baddeleyite-type hafnium oxide, strontium on the hafnium site (Sr_Hf), net spin 2 μB at charge +2 and 1 μB at charge +1, in a metastable form at charge +1 by r2SCAN (remark: one charge would lose its carrier to a band; such values missed their lab check) => effective vibrational quantum ħΩ at charge +2 along the generalized coordinate Q between charge states +2 and +1 26 meV, E_rel (q = +1, from the q = +2 geometry) 1.01 eV, electron–phonon coupling strength (Huang–Rhys factor) in charge state +1, from the geometry of charge state +2 26, effective vibrational quantum ħΩ at charge +1 along the generalized coordinate Q between charge states +2 and +1 32 meV, free-to-bound emission linewidth at 0 K (electron capture in charge state +2) 0.43 eV
β-silicon nitride, nitrogen vacancy (V_N), on the N site with 3 Si neighbours at a mean 1.73 Å, net spin 1 μB at charge +2 and 0 μB at charge +1 by HSE06 (remark: one charge is never the lowest (negative U); such values missed their lab check) => effective vibrational quantum ħΩ at charge +2 along the generalized coordinate Q between charge states +2 and +1 32 meV, E_rel (q = +1, from the q = +2 geometry) 1.63 eV, electron–phonon coupling strength (Huang–Rhys factor) in charge state +1, from the geometry of charge state +2 36, effective vibrational quantum ħΩ at charge +1 along the generalized coordinate Q between charge states +2 and +1 41 meV, free-to-bound emission linewidth at 0 K (electron capture in charge state +2) 0.65 eV